Formula	Space group	System	Functional	Density of electronic states g(E) within roughly 0.4 eV on either side of the Fermi level [states/eV per atom]
LaYSeS	R3m	Hf substituting for Y, 1 in 7	hybrid DFT (HSE06)	0.361